An O atom (bonded to 1 In, 2 Ga and 1 Zn; 2.81 Å from the defect) at an O vacancy (charge 0; the missing O was bonded to 3 In; nearest metals In at 1.9 Å, In at 2.0 Å, In at 2.1 Å, Zn at 2.9 Å and Ga at 3.4 Å) in amorphous InGaZnO4 (cooled at 3 K/ps) was studied in r²SCAN (remark: not checked against measurements; a learned potential made the glass; with the core hole its sign may differ), where its initial-state chemical shift of the O 1s binding energy from its mean in the defect-free film equals 0.28 eV and its initial-state O 1s core-level binding energy shift relative to the same atom in the defect-free structure equals 0.20 eV.